DFT results

## dimer-reconstructed Si(100)-(2×1) surface with each dimer atom capped by one H, etch step (*Si)2(*SiH)SiH + NH3(g) → (*Si)(*SiH)SiH(NH2) + *SiH (NH3 breaking the Si-Si back bond), cell area 1.18 nm²
transition-state theory on r²SCAN+rVV10 results
remark: this method missed its lab check on barriers; a higher saddle may lie on the way
log10 of the rate per empty site in s⁻¹ for gas-phase reactant at 1 Torr crossing the barrier at 25 °C: -17.2
log10 of the rate per empty site in s⁻¹ for gas-phase reactant at 1 Torr crossing the barrier at 250 °C: -8.9
log10 of the rate per empty site in s⁻¹ for gas-phase reactant at 1 Torr crossing the barrier at 600 °C: -4.2
log10(k/s⁻¹) from the adsorbed state at 25 °C: -11.3
log10(k/s⁻¹) from the adsorbed state at 250 °C: -1.6

## a-SiO2 carrying 1.4 free OH nm⁻², ligand transfer O* + TiF4 → O-TiF3* + F*, which hands F to a top Si atom (originally bonded to 4 O), cell area 1.45 nm²
transition-state theory on rev-vdW-DF2//r²SCAN+rVV10 results
remark: not checked against measurements; a higher saddle may lie on the way; one patch of a glass that a learned potential made; the barrier may be largely the molecule's release from another site; the site is in a strained three-membered ring; the surface is metastable, as it has a lower form
log10 of the rate per empty site in s⁻¹ for gas-phase reactant at 1 Torr crossing the barrier at 150 °C: -0.2
log10 of the rate per empty site in s⁻¹ for gas-phase reactant at 1 Torr crossing the barrier at 250 °C: 0.0
log10 of the rate per empty site in s⁻¹ for gas-phase reactant at 1 Torr crossing the barrier at 350 °C: 0.1
log10(k/s⁻¹) from the adsorbed state at 150 °C: 3.0
log10(k/s⁻¹) from the adsorbed state at 250 °C: 4.7
log10(k/s⁻¹) from the adsorbed state at 350 °C: 5.8

## otherwise H-terminated Ge(001)-(2×1), reaction SiH2Cl2(g) → SiH2Cl* + Cl* (dissociative adsorption) at the two atoms of one dimer (bare Ge and bare Ge), surface supercell of 2.56 nm²
transition-state theory on HSE06-D3(BJ)//r²SCAN+rVV10 with a ωB97M-V cluster correction results
remark: r2SCAN+rVV10 missed its lab check on barriers
base-10 logarithm of the per-site rate (s⁻¹, per free site) of barrier crossing from the gas at 1 Torr and 300 °C: 1.2
base-10 logarithm of the per-site rate (s⁻¹, per free site) of barrier crossing from the gas at 1 Torr and 400 °C: 1.2
base-10 logarithm of the per-site rate (s⁻¹, per free site) of barrier crossing from the gas at 1 Torr and 500 °C: 1.2
log10(k/s⁻¹) from the adsorbed state at 300 °C: 7.3
log10(k/s⁻¹) from the adsorbed state at 400 °C: 8.0
log10(k/s⁻¹) from the adsorbed state at 500 °C: 8.4

## Si0.5Ge0.5(100)-2×1 capped with one Cl per dimer atom, etch step (*Ge)(*Si)SiCl2 + HCl(g) → (*Si)SiCl3 + *GeH (HCl breaking the Si-Ge back bond; once the site has reacted with 1 Cl2), cell area 1.22 nm²
transition-state theory on RPBE//r²SCAN+rVV10 results
remark: r2SCAN+rVV10 missed its lab check on barriers; a lower path may exist; includes the strain of a crowded layer; one random arrangement of the alloy
log10 of the rate per empty site in s⁻¹ for gas-phase reactant at 1 Torr crossing the barrier at 25 °C: -36.4
log10 of the rate per empty site in s⁻¹ for gas-phase reactant at 1 Torr crossing the barrier at 250 °C: -19.8
log10 of the rate per empty site in s⁻¹ for gas-phase reactant at 1 Torr crossing the barrier at 600 °C: -10.8

## β-Si3N4(0001) with 6.0 surface NH2 and 6.0 surface NH species per square nanometre, reaction N-AlMe(OiPr)* + NH3 → N-Al(NH2)(OiPr)* + CH4 (co-reactant's ligand exchange; following N-H* + AlMe2(OiPr) → N-AlMe(OiPr)* + CH4; the grafted Al is bonded to one N and two NH2 of the surface), surface supercell of 1.50 nm²
transition-state theory on ωB97M-V//r²SCAN+rVV10 results
remark: r2SCAN+rVV10 missed its lab check on barriers; a lower path may exist
base-10 logarithm of the per-site rate (s⁻¹, per free site) of barrier crossing from the gas at 1 Torr and 100 °C: -10.1
base-10 logarithm of the per-site rate (s⁻¹, per free site) of barrier crossing from the gas at 1 Torr and 200 °C: -7.2
base-10 logarithm of the per-site rate (s⁻¹, per free site) of barrier crossing from the gas at 1 Torr and 300 °C: -5.4
base-10 logarithm of the per-site rate (s⁻¹, per free site) of barrier crossing from the gas at 1 Torr and 400 °C: -4.0
log10(k/s⁻¹) from the adsorbed state at 100 °C: -4.4
log10(k/s⁻¹) from the adsorbed state at 200 °C: -0.8